Computed values

With r2SCAN+U, with HSE06's ε∞, we obtain for Li6Mg3CrGe2O12 in P1 a maximum piezoelectric voltage constant g_33 of 181.6 mV m/N, a maximum electromechanical coupling coefficient k_t² of 15.3 %, a maximum thickness-shear electromechanical coupling coefficient k² of 18.1 % and a maximum energy harvesting figure of merit e31,f²/ε of 13.7 GPa.
Calculations on guyanaite (CrO(OH)) in Pmn21 with r2SCAN+U, with HSE06's ε∞ yield a maximum piezoelectric voltage constant g_33 of 23.2 mV m/N, a maximum electromechanical coupling coefficient k_t² of 2.1 %, a maximum thickness-shear electromechanical coupling coefficient k² of 1.4 % and a maximum energy harvesting figure of merit e31,f²/ε of 3.8 GPa.
With r2SCAN+U, with HSE06's ε∞, we obtain for Cr(IO3)(SeO3) in P3 a maximum piezoelectric voltage constant g_33 of 382.4 mV m/N, a maximum electromechanical coupling coefficient k_t² of 33.4 %, a maximum thickness-shear electromechanical coupling coefficient k² of 14.9 % and a maximum energy harvesting figure of merit e31,f²/ε of 1.9 GPa.
With r2SCAN+U, with HSE06's ε∞, we obtain for Bi2FeScO6 in Pc a maximum piezoelectric voltage constant g_33 of 132.8 mV m/N, a maximum electromechanical coupling coefficient k_t² of 44.2 %, a maximum thickness-shear electromechanical coupling coefficient k² of 56.2 % and a maximum energy harvesting figure of merit e31,f²/ε of 45.9 GPa.
With r2SCAN+U, with HSE06's ε∞, we obtain for MgNiP2O7 in Cc a maximum piezoelectric voltage constant g_33 of 120.4 mV m/N.